r2SCAN meta-GGA gives AlCdCuTe3 (space group Cm, no. 8) a mean Te-site bond distance (CN = 4) of 2.691 Å. r2SCAN meta-GGA gives Cu2MnSe3SnTe (space group Cm, no. 8) a mean Te-site bond distance (CN = 4) of 2.655 Å. DFT (PBEsol) gives CuHg2InTe4 (space group Cm, no. 8) a mean Te-site bond distance (CN = 4) of 2.757 Å. r2SCAN meta-GGA gives OTe5Zn6 (space group Pm, no. 6) a mean Te-site bond distance (CN = 4) of 2.638 Å. DFT (PBEsol) gives Mg3CdHg2Te6 (space group C2/m) a mean Te-site bond distance (CN = 4) of 2.872 Å.